First-principles data

1. α-In2Se3-type Al2O3 monolayer, in a form with sixfold metals and the middle anion centred (AbCaB), on its own relaxed lattice: DFT (LDA) (remark: not checked against measurements) E − E_polar -136.74 meV per 5-atom cell
2. α-In2Se3-structured AlGaSe2Te monolayer ordered Se-Al-Te-Ga-Se from its bottom face, the polar form is the one with its fourfold metal below, in a form with sixfold metals and the middle anion centred (AbCaB), on the polar form's lattice: DFT-r2SCAN (remark: not checked against measurements; the gap closes away from the polar form, so it's sensitive to the k-mesh; the polar form is unstable) E − E_polar 16.03 meV per 5-atom cell
3. an α-In2Se3-type monolayer of Ga2SeTe2 (Te-Ga-Se-Ga-Te from the bottom), in a form with sixfold metals and the middle anion centred (AbCaB), on the polar form's lattice: DFT-PBEsol (remark: not checked against measurements; the gap closes away from the polar form, so it's sensitive to the k-mesh) E − E_polar 539.76 meV per 5-atom cell
4. α-In2Se3-structured AlGaS2Se monolayer ordered S-Al-Se-Ga-S from its bottom face, the polar form is the one with its fourfold metal below, in a form with sixfold metals and the middle anion off-centre, on its own relaxed lattice: r2SCAN+rVV10 (remark: not checked against measurements) E − E_polar -96.37 meV per 5-atom cell
5. monolayer of AlGaTe3 adopting the α-In2Se3 structure, layer sequence Te–Ga–Te–Al–Te from top to bottom, the polar form is the one with its fourfold metal below, in a form that is polar, but stacked as AbBaC, on its own relaxed lattice: DFT-r2SCAN (remark: not checked against measurements; the gap closes away from the polar form, so it's sensitive to the k-mesh; the polar form is unstable) E − E_polar -2.75 meV per 5-atom cell
6. single quintuple layer of Ga2S2Se in the α-In2Se3 type with S-Ga-Se-Ga-S atomic sheets from the bottom, in a form with both metals fourfold, on its own relaxed lattice: r2SCAN+rVV10 (remark: not checked against measurements) E − E_polar 62.14 meV per 5-atom cell
7. 1L In2SeTe2 (α-In2Se3 prototype, bottom→top Se-In-Te-In-Te), the polar form is the one with its fourfold metal below, in the reversed form with its fourfold metal above, on the polar form's lattice: r2SCAN+rVV10 (remark: not checked against measurements) E − E_polar 13.30 meV per 5-atom cell, vacuum-to-vacuum electrostatic potential step (top minus bottom) 1.357 V
8. monolayer In2Se3 with the α-In2Se3-type structure, at -1% biaxial strain, in a form with sixfold metals and the middle anion off-centre, on the polar form's lattice: DFT-PBEsol (remark: not checked against measurements) E − E_polar -25.00 meV per 5-atom cell